Calculations on V on Si's site near the interface of nitrided SiO2 on the polar faces of 4H-SiC (3.1 Å into the 4H-SiC from interface 1, the Si face, (0001), of 4H-SiC against nitrided SiO2) with r²SCAN (remark: one site in one model) yield a (+1/0) charge transition level above the VBM of 4H-SiC of 0.72 eV and a (0/-1) charge transition level above the VBM of 4H-SiC of 1.49 eV.